First-principles data

[PET-OMAD-S (machine-learned potential)] AlAs2B [No. 115], biaxially strained by +1% in the (001) plane: energy relative to the unstrained cell = 1.706 meV/atom, mean in-plane stress, positive in tension = 1.500 GPa
[PET-OMat-S (machine-learned potential)] tetragonal C2Ca, +1.5% uniaxial deformation along [110]: energy relative to the unstrained cell = 0.968 meV/atom, uniaxial stress, positive in tension = 1.191 GPa
[PET-MAD-S 1.6 (machine-learned potential)] anti-NiAs-type NNb, biaxially strained by +2.4% in the (0001) plane, cell otherwise fixed: energy relative to the unstrained cell = 24.61 meV/atom, mean in-plane stress, positive in tension = 14.81 GPa
[GFN1-xTB (tight binding)] GaN, -3% uniaxial deformation along [0001]: energy relative to the unstrained cell = 6.826 meV/atom, uniaxial stress, positive in tension = -5.623 GPa
[r2SCAN+rVV10] Al2NP [R3m], -2.4% biaxial strain in the (0001) plane: energy relative to the unstrained cell = 14.44 meV/atom, mean in-plane stress, positive in tension = -6.314 GPa
[r2SCAN+D3(BJ)] N3Rb [No. 123], biaxially strained by -1.5% in the (100) plane: energy relative to the unstrained cell = 2.038 meV/atom, mean in-plane stress, positive in tension = -0.981 GPa
[r²SCAN] ordered Ga0.5Al0.5N [No. 123], ε = -3% along [001], all other strain components zero: energy relative to the unstrained cell = 11.84 meV/atom, uniaxial stress, positive in tension = -14.83 GPa
[PET-OMat-S+D3(BJ) (machine-learned potential)] CdTe, biaxially strained by +1.5% in the (111) plane: energy relative to the unstrained cell = 2.992 meV/atom, mean in-plane stress, positive in tension = 0.983 GPa
[GGA-PBEsol] CaCd2P2 [P-3m1], +2.4% biaxial strain in the (0001) plane, other dimensions held: energy relative to the unstrained cell = 11.64 meV/atom, mean in-plane stress, positive in tension = 3.642 GPa
[MACE-MPA-0 (machine-learned potential)] gamma-CuTi-type AgTi, biaxially strained by +1.5% in the (001) plane: energy relative to the unstrained cell = 2.126 meV/atom, mean in-plane stress, positive in tension = 1.239 GPa
[PET-MAD-S 1.6 (machine-learned potential)] CuAu-ordered Ga0.5Al0.5As [No. 115], biaxially strained by +2.4% in the (110) plane, cell otherwise fixed: energy relative to the unstrained cell = 11.94 meV/atom, mean in-plane stress, positive in tension = 3.357 GPa
[rigid-ion Morse (force field)] ordered Mg0.5Zn0.5O [No. 187], biaxially strained by +2% in the (0001) plane: energy relative to the unstrained cell = 7.043 meV/atom, mean in-plane stress, positive in tension = 4.839 GPa
[r²SCAN] zinc-blende AlP [F-43m], +2.25% shear strain between [001] and [110]: energy relative to the unstrained cell = 2.119 meV/atom, shear stress = 1.500 GPa
[PET-OMAD-S (machine-learned potential)] B2 AlCo, biaxially strained by -1% in the (001) plane: energy relative to the unstrained cell = 2.107 meV/atom, mean in-plane stress, positive in tension = -2.934 GPa
[vdW-DF-cx] Li3Sb [No. 225], ε = +1% along [111], all other strain components zero: energy relative to the unstrained cell = 1.155 meV/atom, uniaxial stress, positive in tension = 0.879 GPa
[GGA-PBEsol] NaInSe2 [R-3m], +3.6% biaxial strain in the (0001) plane, other dimensions held: energy relative to the unstrained cell = 19.05 meV/atom, mean in-plane stress, positive in tension = 3.598 GPa
[PET-OMat-S (machine-learned potential)] zinc blende AsB, biaxially strained by -1.6% in the (111) plane: energy relative to the unstrained cell = 8.013 meV/atom, mean in-plane stress, positive in tension = -5.863 GPa
[GFN1-xTB (tight binding)] InAl2PAs2 [P3m1], -1.5% uniaxial strain along [1-100]: energy relative to the unstrained cell = 0.896 meV/atom, uniaxial stress, positive in tension = -0.778 GPa
[BKS (force field)] stishovite (O2Si) [No. 136], -1% uniaxial deformation along [110]: energy relative to the unstrained cell = 1.537 meV/atom, uniaxial stress, positive in tension = -6.553 GPa
[PET-MAD-S 1.6+D3(BJ) (machine-learned potential)] zinc-blende CdSe [F-43m], +2.4% biaxial strain in the (111) plane: energy relative to the unstrained cell = 8.351 meV/atom, mean in-plane stress, positive in tension = 1.965 GPa
[GFN1-xTB (tight binding)] Ga2AlAs3 [I-4m2], +2.25% uniaxial strain along [100], other dimensions held: energy relative to the unstrained cell = 3.411 meV/atom, uniaxial stress, positive in tension = 2.028 GPa
[PET-OMat-S (machine-learned potential)] hcp Hf, under +4.5% shear between [0001] and [11-20]: energy relative to the unstrained cell = 7.110 meV/atom, shear stress = 2.280 GPa
[SevenNet-l3i5+D3(BJ) (machine-learned potential)] N2SiZn [No. 160], biaxially strained by -3% in the (0001) plane: energy relative to the unstrained cell = 24.63 meV/atom, mean in-plane stress, positive in tension = -12.86 GPa
[PET-MAD-S 1.6 (machine-learned potential)] AuGeLa [No. 186], biaxially strained by -1.5% in the (0001) plane (remark: doubtful): energy relative to the unstrained cell = 5.827 meV/atom, mean in-plane stress, positive in tension = -2.696 GPa
[GGA-PBE] hcp Mg [P63/mmc], -3% biaxial strain in the (0001) plane (remark: doubtful): energy relative to the unstrained cell = 5.577 meV/atom
[GGA-PBEsol] rock salt BrNa, -2% uniaxial deformation along [001]: energy relative to the unstrained cell = 1.945 meV/atom, uniaxial stress, positive in tension = -0.999 GPa
[PET-OMat-S (machine-learned potential)] wurtzite SZn, biaxially strained by +1.5% in the (0001) plane: energy relative to the unstrained cell = 4.181 meV/atom, mean in-plane stress, positive in tension = 2.119 GPa
[GGA-PBEsol] ordered Sc0.5In0.5N [No. 156], biaxially strained by +3.6% in the (0001) plane (remark: doubtful): energy relative to the unstrained cell = 14.18 meV/atom
[DFT-LDA] inverse perovskite NSbSr3, biaxially strained by +0.8% in the (111) plane: energy relative to the unstrained cell = 1.277 meV/atom, mean in-plane stress, positive in tension = 0.962 GPa
[GFN1-xTB (tight binding)] ordered In0.5Ga0.5N [No. 156], biaxially strained by -2% in the (0001) plane: energy relative to the unstrained cell = 6.085 meV/atom, mean in-plane stress, positive in tension = -3.387 GPa
[GGA-PBEsol] Al3AsSb2 [No. 156], -3% uniaxial deformation along [0001]: energy relative to the unstrained cell = 7.685 meV/atom, uniaxial stress, positive in tension = -2.955 GPa
[SevenNet-0 (machine-learned potential)] macedonite (O3PbTi), biaxially strained by +0.8% in the (001) plane (remark: doubtful: it relaxed to a cell whose proportions differ from the given one's by over 8%): energy relative to the unstrained cell = 0.801 meV/atom, mean in-plane stress, positive in tension = 1.096 GPa